Simulation summary

PBE0@PBE predicts that Li4SbNbO6 (C2) has a calculated min. direct gap of 4.383 eV.

GGA-PBEsol predicts that ordered W0.5Mo0.5O3 (P4/mmm) (external pressure of 5 GPa) has an average volume per atom of 13.4 Å³/atom.

PET-MAD-S 1.6 (machine-learned potential) predicts that a 2D sheet of ordered MoS0.5Se1.5 (uniaxial strain ε_yy = +1%, y in-plane and ⊥ shortest lattice vector) has an energy relative to the unstrained structure of 0.966 meV/atom and a 2D uniaxial stress σ (positive in tension) of 1.000 N/m.

GGA-PBE gives emplectite BiCuS2 (+3% strain applied along the [100] axis) (remark: doubtful: the k-points may have missed a band edge, or a crossing of bands) a CBM effective mass of 0.46 mₑ.

PBE0@PBE gives LaLiCs2Br6 (Fm-3m) (lattice fixed to that of Cs2LiLaCl6) a calculated energy band gap of 6.15 eV.

PBE0 gives AuAlTeSe (Pmm2) (at 4 GPa) a calculated energy band gap of 0.36 eV.

PET-OMAD-S (machine-learned potential) gives ordered V5Sn1.5Si1.5 (P-62m) ((10-10)-plane biaxial strain: -2.4%) an average volume per atom of 14.3 Å³/atom.

SCAN gives a 2D sheet of AlS (lattice fixed to that of GaS) a VBM depth below vacuum of 6.29 eV.